Calculated properties

r2SCAN meta-GGA predicts that TiVC2 (P4/nmm) has an enthalpy of formation of -0.7 eV per atom. r2SCAN meta-GGA gives the (170) surface of LaPtIn2 (Cmcm) a surface energy σ of 0.9 J m⁻². r2SCAN meta-GGA predicts that KTi6O12 (C2/m) has an atomic volume of 12 Å³ per atom. r2SCAN+rVV10, against HSE06's band edges gives K_Ba in LaBaH2OCl (#129) a donor level below the CBM of 2.04 eV, an E_A − E_V of 2.13 eV and a trap depth of the deepest defect level, relative to the nearest band edge of 2.04 eV. r2SCAN meta-GGA predicts that the (114) surface of Ti3Cu4Sn4 (I-42m) (remark: may be polar) has a surface energy σ of 1.3 J m⁻². r2SCAN meta-GGA gives PtNiW (#40) an atomic volume of 14 Å³ per atom. r2SCAN meta-GGA gives the (100) surface plane of Ga5Bi3O12 (#230) a surface energy σ of 1.0 J m⁻². r2SCAN meta-GGA predicts that Al3GaFe4 (#47) has an enthalpy of formation of -0.2 eV per atom.